Simulation summary

1. TlLuS2 (R-3m): r2SCAN total (electronic + ionic) dielectric constant 24
2. EuHBr (P4/nmm): r2SCAN and HSE06 total (electronic + ionic) dielectric constant 9
3. AlNb3(PO4)6 (R3): r2SCAN total (electronic + ionic) dielectric constant 10
4. strontium bismuth oxide Sr6Bi2O11 (P1): r2SCAN total (electronic + ionic) dielectric constant 13
5. scheelite-type PbMoO4: r2SCAN total (electronic + ionic) dielectric constant 28 [observed: static permittivity 40.6 (tetragonal, along c)]
6. rubidium lanthanum oxide RbLaO2 (R-3m): r2SCAN total (electronic + ionic) dielectric constant 19
7. BaSrS2 (R-3m): r2SCAN and r2SCAN+rVV10 total (electronic + ionic) dielectric constant 11
8. LaBiCu2O2S2 (P4mm): r2SCAN total (electronic + ionic) dielectric constant 37
9. niobium cobalt germanide NbCoGe (F-43m): r2SCAN total (electronic + ionic) dielectric constant 32
10. yttrium scandium indium selenide YSc2In3Se6 (C2/m): r2SCAN and r2SCAN+rVV10 total (electronic + ionic) dielectric constant 38
11. LiSrBO3 (P21/c): r2SCAN total (electronic + ionic) dielectric constant 8
12. manganese indium titanium oxide MnIn2TiO6 (R3): r2SCAN+U and HSE06 total (electronic + ionic) dielectric constant 18
13. Sr3GeO5 (I4cm): r2SCAN total (electronic + ionic) dielectric constant 21
14. Na5Zr2F13 (C2/m): r2SCAN total (electronic + ionic) dielectric constant 7
15. CaGa2Te4 (Cccm): r2SCAN and r2SCAN+rVV10 total (electronic + ionic) dielectric constant 15
16. yttrium gold sulfide YAuS2 (P63/mmc): r2SCAN and r2SCAN+rVV10 (remark: has imaginary modes) total (electronic + ionic) dielectric constant 10
17. Eu4OBr6 (P63mc): r2SCAN+rVV10 and HSE06 total (electronic + ionic) dielectric constant 8
18. NbP2S8 (P-4n2): r2SCAN total (electronic + ionic) dielectric constant 6
19. MgAl6O10 (Cm): r2SCAN total (electronic + ionic) dielectric constant 8 [observed: Mg0.4Al2.4O4 (alloy, spinel, Fd-3m): static permittivity 7.5 (ceramic, at microwave frequency)]
20. CsY(SeO3)2 (Pa-3): r2SCAN total (electronic + ionic) dielectric constant 9
21. CaYAgTe2Se (Cmcm): r2SCAN and r2SCAN+rVV10 total (electronic + ionic) dielectric constant 19
22. aluminum chromium oxide AlCrO3 (R-3): r2SCAN+U and HSE06 total (electronic + ionic) dielectric constant 10
23. LiBF4 (P3121): r2SCAN total (electronic + ionic) dielectric constant 4
24. Sr2CuO2F (R-3m): r2SCAN total (electronic + ionic) dielectric constant 9